DFT results

[LAK on r2SCAN geometries] non-crystalline In–Ga–Zn oxide with [In]:[Ga]:[Zn] = 1:2:1, Ga atom (bonded to 5 O; 3.99 Å from the defect) at an O vacancy holding one H (charge +1; as H on metal; the missing O was bonded to 2 In and 1 Ga; nearest metals Ga at 1.9 Å, In at 2.3 Å, In at 2.3 Å, Zn at 3.0 Å and In at 3.7 Å) (remark: such values missed their lab check; a learned potential made the glass): ⁷¹Ga C_Q = -18.5 MHz
[r²SCAN] amorphous Ga2O3, Ga atom (bonded to 5 O and 1 H; to 5 O without the defect; 1.90 Å from the defect) at interstitial H (charge -1; as H on metal; nearest metals Ga at 1.6 Å, Ga at 1.9 Å, Ga at 2.9 Å, Ga at 3.0 Å and Ga at 3.4 Å) (remark: such values missed their lab check; a learned potential made the glass; usually not the lowest form at this charge; includes a lasting rearrangement of the glass): ⁷¹Ga C_Q = -20.1 MHz, quadrupole asymmetry parameter η = 0.72
[LAK on r2SCAN geometries] amorphous Ga-Zn-O with Ga:Zn = 5:1, Ga atom (bonded to 5 O; 3.95 Å from the defect) at an O vacancy with one H 2.2 Å away (charge -1; as H on metal; the missing O was bonded to 2 Ga and 1 Zn; the metals nearest to the vacant site are Ga at 1.6 Å, Ga at 1.7 Å, Zn at 2.4 Å, Ga at 3.0 Å and Ga at 3.1 Å) (remark: such values missed their lab check; a learned potential made the glass; metals trap two of the electrons): ⁷¹Ga C_Q = -20.8 MHz
[HSE06 on r2SCAN geometries] amorphous In-Ga oxide (In:Ga = 1:2), Ga atom (bonded to 4 O; to 5 O without the defect; 2.13 Å from the defect) at an O vacancy (charge +2; the missing O was bonded to 3 Ga; nearest metals Ga at 2.0 Å, Ga at 2.1 Å, Ga at 2.2 Å, In at 3.2 Å and Ga at 3.7 Å) (remark: such values missed their lab check; a learned potential made the glass; includes a lasting rearrangement of the glass): ⁷¹Ga C_Q = -20.1 MHz
[r²SCAN] non-crystalline In–Ga–Zn oxide with [In]:[Ga]:[Zn] = 1:4:1, Ga atom (bonded to 4 O; 3.51 Å from the defect) at an O vacancy holding one H (charge -1; as H on metal; the missing O was bonded to 2 Ga and 1 Zn; nearest metals Ga at 1.3 Å, Ga at 1.7 Å, Zn at 2.1 Å, Ga at 3.0 Å and Ga at 3.5 Å) (remark: such values missed their lab check; a learned potential made the glass; metals trap two of the electrons, and in HSE06 such forms are almost never as stable as charge +1): ⁷¹Ga C_Q = 17.7 MHz, quadrupole asymmetry parameter η = 0.57
[LAK on r2SCAN geometries] amorphous Ga-Zn oxide (Ga:Zn = 1:1), Ga atom (neighbours O at 1.85, 1.92 and 1.96 Å; H at 1.54 Å; nearest metal Ga at 2.91 Å; 1.54 Å from the defect) at interstitial H (charge -1; as H on metal; nearest metals Ga at 1.5 Å, Zn at 2.8 Å, Zn at 2.9 Å, Ga at 3.1 Å and Ga at 3.2 Å) (remark: such values missed their lab check; a learned potential made the glass; usually not the lowest form at this charge): ⁷¹Ga C_Q = -38.4 MHz, quadrupole asymmetry parameter η = 0.36
[r²SCAN] amorphous Ga-Zn-O with Ga:Zn = 1:2, Ga atom (with a share of the trapped electrons; neighbours O at 1.84, 1.88 and 2.14 Å; nearest metal Ga at 2.56 Å; 1.49 Å from the defect) at an O vacancy holding one H (charge -1; as H on metal; the missing O was bonded to 3 Ga; nearest metals Ga at 1.5 Å, Ga at 1.9 Å, Ga at 2.0 Å, Zn at 2.5 Å and Zn at 3.4 Å) (remark: such values missed their lab check; a learned potential made the glass; it may ionize in a larger cell; metals trap two of the electrons, and in HSE06 such forms are almost never as stable as charge +1): ⁷¹Ga C_Q = 36.9 MHz, quadrupole asymmetry parameter η = 0.56
[LAK on r2SCAN geometries] amorphous InGaZnO4 with a low mass density of 5.53 g cm⁻³, Ga atom (bonded to 4 O; 3.54 Å from the defect) at an O vacancy with one H 2.6 Å away (charge -1; as H on metal; the missing O was bonded to 2 In and 1 Zn; the metals nearest to the vacant site are In at 1.5 Å, In at 1.9 Å, Zn at 3.3 Å, Zn at 3.4 Å and Zn at 3.5 Å) (remark: such values missed their lab check; a learned potential made the glass; the structure isn't a minimum in HSE06; metals trap two of the electrons, and in HSE06 such forms are almost never as stable as charge +1): ⁷¹Ga C_Q = 13.7 MHz
[LAK on r2SCAN geometries] amorphous In-Ga-Zn oxide (In:Ga:Zn = 2:3:1), Ga atom (bonded to 5 O; 2.38 Å from the defect) at interstitial H (charge +1; as a hydroxyl; nearest metals Ga at 2.4 Å, Ga at 2.5 Å, In at 2.7 Å, Ga at 2.9 Å and Ga at 3.0 Å) (remark: such values missed their lab check; a learned potential made the glass): ⁷¹Ga C_Q = -8.0 MHz
[HSE06 on r2SCAN geometries] amorphous In-Ga-O with In:Ga = 1:5, Ga atom (bonded to 5 O; to 4 O without the defect; 2.90 Å from the defect) at interstitial H (charge -1; as a hydroxyl; nearest metals Ga at 2.6 Å, In at 2.7 Å, Ga at 2.8 Å, Ga at 2.9 Å and Ga at 3.2 Å) (remark: such values missed their lab check; a learned potential made the glass; metals trap two of the electrons, and in HSE06 such forms are almost never as stable as charge +1; includes a lasting rearrangement of the glass): ⁷¹Ga C_Q = 19.0 MHz
[HSE06 on r2SCAN geometries] non-crystalline In–Ga–Zn oxide with [In]:[Ga]:[Zn] = 1:3:2, Ga atom (with a share of the trapped electrons; neighbours O at 1.86, 1.87 and 1.92 Å; nearest metal Zn at 2.62 Å; 1.54 Å from the defect) at an O vacancy (charge 0; the missing O was bonded to 2 Ga and 1 Zn; nearest metals Ga at 1.5 Å, Ga at 1.5 Å, Zn at 2.0 Å, Ga at 2.9 Å and Zn at 3.5 Å) (remark: such values missed their lab check; a learned potential made the glass; the sign means little, as η is near 1): ⁷¹Ga C_Q = 12.8 MHz, quadrupole asymmetry parameter η = 0.85
[HSE06 on r2SCAN geometries] non-crystalline In–Ga–Zn oxide with [In]:[Ga]:[Zn] = 10:1:1, Ga atom (neighbours O at 1.87, 1.88, 1.96 and 1.98 Å; H at 1.79 Å; nearest metal Zn at 3.01 Å; 1.79 Å from the defect) at an O vacancy holding one H (charge +1; as H on metal; the missing O was bonded to 1 In, 1 Ga and 1 Zn; nearest metals Ga at 1.8 Å, Zn at 2.0 Å, In at 2.2 Å, In at 3.3 Å and In at 3.7 Å) (remark: such values missed their lab check; a learned potential made the glass; the structure isn't a minimum in HSE06): ⁷¹Ga C_Q = -15.1 MHz, quadrupole asymmetry parameter η = 0.71
[LAK on r2SCAN geometries] amorphous In-Ga-Zn oxide (In:Ga:Zn = 1:1:4), Ga atom (bonded to 4 O; 3.74 Å from the defect) at an O vacancy holding one H (charge -1; as H on metal; the missing O was bonded to 1 In and 2 Zn; nearest metals Zn at 1.6 Å, Zn at 1.8 Å, In at 1.8 Å, Zn at 2.8 Å and In at 2.9 Å) (remark: such values missed their lab check; a learned potential made the glass; metals trap two of the electrons, and in HSE06 such forms are almost never as stable as charge +1; the sign means little, as η is near 1): ⁷¹Ga C_Q = 13.0 MHz
[r²SCAN] amorphous In-Ga-O with In:Ga = 1:1, Ga atom (bonded to 4 O; 2.70 Å from the defect) at an O vacancy (charge +2; the missing O was bonded to 3 In and 1 Ga; nearest metals In at 2.4 Å, In at 2.5 Å, Ga at 2.7 Å, In at 2.7 Å and Ga at 3.2 Å) (remark: such values missed their lab check; a learned potential made the glass; the structure isn't a minimum in HSE06): ⁷¹Ga C_Q = 18.3 MHz, quadrupole asymmetry parameter η = 0.87
[HSE06 on r2SCAN geometries] amorphous Ga-Zn-O with Ga:Zn = 2:1, Ga atom (bonded to 6 O; to 4 O without the defect; 2.66 Å from the defect) at interstitial H (charge -1; as a hydroxyl; nearest metals Ga at 2.5 Å, Ga at 2.7 Å, Ga at 3.1 Å, Ga at 3.3 Å and Ga at 3.3 Å) (remark: such values missed their lab check; a learned potential made the glass; metals trap two of the electrons; includes a lasting rearrangement of the glass): ⁷¹Ga C_Q = -21.9 MHz
[r²SCAN] amorphous In-Ga-O with In:Ga = 3:1, Ga atom (bonded to 4 O; 3.53 Å from the defect) at interstitial H (charge +1; as a hydroxyl; nearest metals Ga at 2.2 Å, In at 2.6 Å, In at 2.6 Å, In at 2.7 Å and In at 2.7 Å) (remark: such values missed their lab check; a learned potential made the glass; the sign means little, as η is near 1): ⁷¹Ga C_Q = -8.9 MHz, quadrupole asymmetry parameter η = 0.93
[r²SCAN] non-crystalline In–Ga–Zn oxide with [In]:[Ga]:[Zn] = 4:1:1, Ga atom (bonded to 5 O at 1.88 to 2.22 Å), sample 5, generated by quenching, no defect introduced (remark: such values missed their lab check; a learned potential made the glass): ⁷¹Ga C_Q = -11.0 MHz, quadrupole asymmetry parameter η = 0.68
[r²SCAN] non-crystalline In–Ga–Zn oxide with [In]:[Ga]:[Zn] = 2:1:2, Ga atom (bonded to 4 O at 1.80 to 1.89 Å), sample 7, generated by quenching, no defect introduced (remark: such values missed their lab check; a learned potential made the glass): ⁷¹Ga C_Q = 15.2 MHz, quadrupole asymmetry parameter η = 0.10
[LAK on r2SCAN geometries] non-crystalline In–Ga–Zn oxide with [In]:[Ga]:[Zn] = 3:2:1, Ga atom (bonded to 4 O; to 5 O without the defect; 2.97 Å from the defect) at interstitial H (charge -1; as a hydroxyl; nearest metals Ga at 2.3 Å, Zn at 2.6 Å, In at 2.7 Å, Ga at 2.7 Å and Ga at 3.0 Å) (remark: such values missed their lab check; a learned potential made the glass; it may ionize in a larger cell; metals trap two of the electrons, and in HSE06 such forms are almost never as stable as charge +1): ⁷¹Ga C_Q = 20.4 MHz
[LAK on r2SCAN geometries] non-crystalline In–Ga–Zn oxide with [In]:[Ga]:[Zn] = 1:3:6, Ga atom (bonded to 4 O; 3.59 Å from the defect) at an O vacancy with one H 3.7 Å away (charge -1; as H on metal; the missing O was bonded to 1 Ga and 3 Zn; the metals nearest to the vacant site are Ga at 1.3 Å, Ga at 1.7 Å, Zn at 2.3 Å, Zn at 3.3 Å and Zn at 3.4 Å) (remark: such values missed their lab check; a learned potential made the glass; metals trap two of the electrons, and in HSE06 such forms are almost never as stable as charge +1): ⁷¹Ga C_Q = 8.6 MHz
[r²SCAN] amorphous In-Ga-O with In:Ga = 2:1, Ga atom (bonded to 5 O; 2.01 Å from the defect) at an O vacancy (charge +2; the missing O was bonded to 2 In and 1 Ga; nearest metals Ga at 2.0 Å, In at 2.3 Å, In at 2.5 Å, Ga at 2.7 Å and In at 3.0 Å) (remark: such values missed their lab check; a learned potential made the glass): ⁷¹Ga C_Q = 16.9 MHz, quadrupole asymmetry parameter η = 0.38